Computed values

| Crystal | Space group | Theory | Result |
|---|---|---|---|
| HoNiAl | P-62m | r²SCAN | NN Ni–Al separation 2.50 Å; NN Ho–Ni separation 2.82 Å |
| La₅MgCo₂ | Immm, orthorhombic | r²SCAN | NN La–Co separation 2.70 Å; NN La–Mg separation 3.63 Å |
| Np(SeO3)2 | P21/c | r²SCAN+U | NN Se–O separation 1.68 Å; NN Np–O separation 2.24 Å |
| AuSn₂ | R3̄m, rhombohedral | r²SCAN | NN Au–Sn separation 2.80 Å |
| Ba₂CaSbO₆ | R3̄, rhombohedral | r²SCAN | NN Sb–O separation 1.98 Å; NN Ca–O separation 2.27 Å; NN Ba–O separation 2.92 Å |
| ordered K₀.₅Na₀.₅FeBr₃ | C2/c, monoclinic | r²SCAN+U+rVV10 | NN Fe–Br separation 2.41 Å; NN Na–Br separation 2.89 Å; NN K–Br separation 3.31 Å |
| MnTa₃(PO₄)₆ | P1, triclinic | r²SCAN+U | NN P–O separation 1.48 Å; NN Mn–O separation 1.91 Å; NN Ta–O separation 1.93 Å |
| Ca₃CuAg | P2₁/m, monoclinic | r²SCAN | minimum Cu–Cu interatomic distance 2.44 Å; NN Ca–Cu separation 2.98 Å; NN Ca–Ag separation 3.11 Å |